With PET-OMat-S (machine-learned potential), we obtain for the (010) surface of PtNiSi2 in Pmc21 (11.6 Å film) a surface formation energy of 1.83 J m-2.
Calculations on N-site O in molybdenum mononitride (MoN) in P6_3/mmc (1 in every 16 substituted) with GGA-PBEsol yield a unit-cell parameter a of 2.831 Å, a unit-cell edge length c of 11.34 Å, an average bond length at the dopant site (6 nearest neighbors) of 2.211 Å and a per-atom volume change ΔV/V0 of 0.320 %.
Calculations on BeCdSSe in R3m with PBE0@PBE yield a calculated smallest direct gap of 3.614 eV.
Calculations on Ni3Sn2Sb2 in C2/m with MACE-MPA-0 (machine-learned potential) yield a ΔEf of -0.21 eV/atom.
Calculations on Ge-site P in Si7Ge in P-43m (1 in every 4 substituted) with LAK yield a calculated max. energy gap near EF of 0.896 eV and a calculated HOMO-LUMO energy gap ΔEHL of 0.000 eV.
Calculations on Ni-site Zn (site 2 of 2) in CoNi4Si10 in Immm (1 in every 8 substituted) with AM05 (remark: doubtful: it includes the strain energy of another functional's geometry) yield a substitution energy of 3.30 eV.
With GGA-PBE, we obtain for the InBAs2 (11-20) surface in P3m1 (3.8 Å thin film) (remark: doubtful: it includes the strain energy of another functional's geometry) a surface formation energy of 0.05 J m-2.
With PBE+D3(BJ), we obtain for a nanosheet of 4H(b)-tantalum diselenide (2L) (remark: doubtful) a WF of 5.39 eV.
With PBE0@PBE, we obtain for a nanosheet of BiSbSeTe2 in C2/m (2L) a calculated bandgap of 1.16 eV.
With GGA-PBEsol, we obtain for Cd3HgTe4 in P-43m a ΔEf of -0.27 eV/atom.
Calculations on a sheet of W2Se3Te in C2/m (2 layers) with HSE06@PBE yield a calculated smallest direct gap of 1.761 eV.
Calculations on Sc3B2Al3N8 in Pm with GGA-PBEsol yield a ΔEf of -1.25 eV/atom.
Calculations on hafnon (hafnium silicate) with GGA-PBE yield a hole effective mass mh* harmonically averaged over directions of 2.399 m0.
Calculations on the epsilon-dititanium nitride (100) surface (9.9 Å thin film) with GGA-PBE yield a WF of 3.31 eV.
Calculations on a sheet of Bi2Sb2Se3Te3 in Cm (1 layer) with MACE-MPA-0+D3(BJ) (machine-learned potential) yield a cleavage energy of 0.43 J m-2.
Calculations on the GaAl2As3 (100) surface in Imm2 (10.2 Å thin film) with PBE+D3(BJ) yield an ionization potential (IP) of 5.19 eV.
With r²SCAN, we obtain for Co-site Pt in Ba2CoO4 in Pnma (1 in every 4 substituted) (remark: not the ground state) a unit-cell parameter a of 7.700 Å, a b-axis lattice constant of 5.923 Å, a unit-cell edge length c of 10.51 Å, an average bond length at the dopant site (4 nearest neighbors) of 1.929 Å and a per-atom volume change ΔV/V0 of 1.817 %.
Calculations on Fe2CoNiB4 in Pm with r²SCAN yield an electronic DOS in a window of about ±0.4 eV centered on the Fermi energy of 0.407 states/eV per atom, a spin polarization near the Fermi level of -31.38 % and a max. atomic spin moment ms of 1.172 μB.
With r2SCAN+D4, we obtain for the (311) surface of magnesium (Mg) in Fm-3m (8.1 Å thin film) a WF of 3.69 eV. In the lab, Mg (phase not stated) shows a work function of 3.66 eV (polycrystal or average over low-index faces).
With GFN1-xTB (tight binding), we obtain for HfGeSi4N8 in Pm (remark: doubtful) a hole effective mass mh* harmonically averaged over directions of 3.737 m0.
Calculations on Al4P3As in Cm with GGA-PBE yield a hole effective mass mh* harmonically averaged over directions of 0.323 m0.
Calculations on a neutral Li interstitial in GeSi5N8 in Pm (28-atom cell, from the pure elements) with PET-OMat-S (machine-learned potential) yield an E_f of -0.18 eV.
Calculations on Na2TaNbO6 in R3 with DFT-LDA yield an electron effective mass of 0.59 m0.
With PBE+D3(BJ), we obtain for a nanosheet of WSeTe in P-3m1 (4L) an ionization potential (IP) of 4.07 eV.